{"compound": "monoclinic Mg3ZnIn", "space_group": "C2/m, #12", "system": "(110)-oriented surface, slab thickness = 8.1 Å", "method": "PBEsol+D3(BJ)", "work function [eV]": 3.54}
{"compound": "L12 TiPt3", "system": "Fe_Ti center, substitution level 1/8", "method": "PBEsol", "spin polarisation near the Fermi level [%]": -22.60, "net spin moment of the cell [μB]": 4.521, "largest spin moment on one atom [μB]": 3.362}